{"compound": "the reaction Al(Me-amd)Cl* → AlCl* + Me-amd* on Al-terminated θ-CuAl2(001)", "system": "Me-amd: N,N'-dimethylacetamidinate", "method": "harmonic transition-state theory on r2SCAN+rVV10//rev-vdW-DF2", "remark": "the same calculation in rev-vdW-DF2 missed its lab check on barriers; the saddle has no imaginary mode on a rigid slab", "200 °C forward rate constant, log10(k/s⁻¹)": 7.6, "300 °C forward rate constant, log10(k/s⁻¹)": 8.8, "400 °C forward rate constant, log10(k/s⁻¹)": 9.6, "log10 kb (s⁻¹ per site, unit coverages) at 300 °C": 11.6}
{"compound": "gaseous WF4(SH)", "system": "name: tetrafluoro(sulfanyl)tungsten", "method": "ωB97M-V//ωB97X-D3(BJ)", "remark": "not checked against measurements; a ground state's spin is unsure", "EA_adiab [eV]": 2.07}